Crystal & Space group & System & Method & Remark & Result \\
\hline
Au$_9$In$_3$BiSb$_2$ & No. 146 & - & WC & doubtful: it includes the strain energy of another functional's geometry & energy of mixing from Au3InBi and Au3InSb in the P3m1 structure 0.703 meV/atom \\
YInI$_6$ & - & ultrathin sheet & r²SCAN & - & ionization potential 6.83 eV \\
NaSe & No. 194 & - & GGA-PBEsol & - & volume 24.6 Å³ per atom \\
Cd$_2$MgZnO$_4$ & No. 1 & - & LDA & - & hole mass (harmonic mean over directions) 0.385 m_e \\
FeCoGa & No. 107 & (100) slab, 7.1 Å film & PBEsol+DMFT & - & largest lasting moment of a d shell in the paramagnet 2.577 μB; largest instantaneous moment of a d shell 2.759 μB \\
TaRhCu$_2$ & No. 119 & neutral vacancy on the copper sublattice (VCu) (site 1 of 2), 36-atom cell, from the pure elements & GGA-PBEsol & - & defect formation energy 1.06 eV \\
La$_2$PdZn$_4$Ga$_3$ & No. 115 & - & GGA-PBEsol & - & density of states within about 0.4 eV of the Fermi level 0.475 states/eV per atom \\
Ba$_3$NbSn$_2$O$_9$ & No. 164 & - & HSE & doubtful: it includes the strain energy of another functional's geometry & energy of formation -2.48 eV per atom \\
ScHfZr$_6$ & No. 38 & - & r²SCAN & - & volume 23.4 Å³ per atom \\
pyrite-type PdN2 & Pa-3 & Ir substituting for Pd, 1 in 16 & MS-B86bl & - & theoretical gap between filled and empty levels 0.000 eV \\
Ni3Sn-type Ti$_3$In & - & substitutional sodium impurity at the titanium site (NaTi), 1 in 18 & HSE & - & density of states within about 0.4 eV of the Fermi level 0.713 states/eV per atom \\
AgZnVO$_4$ & - & slab model of the (100) surface, about 8 Å thick, with S for the outermost O & GGA-PBEsol & - & electron affinity 4.91 eV \\